DFT results

| Formula | Symmetry | Method | Bulk modulus B [GPa] |
|---|---|---|---|
| monoclinic Co15SiB16 | Cm | DFT-r2SCAN | 313 |
| cubic Sn15PtTe16 | Im-3m | r2SCAN+rVV10 | 47 |
| Ta5Au | Cmmm | DFT-r2SCAN | 209 |
| orthorhombic MnCoSi | Pnma | DFT-r2SCAN | 168 |